DFT results

| formula | system | theory | remark | C 1s core ionization energy (relative to the vacuum level of the surface with no adsorbate, calibrated using one experimental peak) [eV] |
|---|---|---|---|---|
| α-cristobalite SiO₂(101) with a surface OCH₃ density of 4.9 nm⁻² | surface C atom (bonded to 3 H, and to Br of the adsorbate; 0.4 Å above the adsorbate-free surface's top heavy atom) beside reacted HBr (split into CH3Br (with CH3 from the slab, with no bond to the surface) and H (on O)), 0.61 nm⁻² coverage | PBEsol ΔSCF on r2SCAN+rVV10 geometries | its lab check passed, but had no case like this; other products may be lower | 290.81 |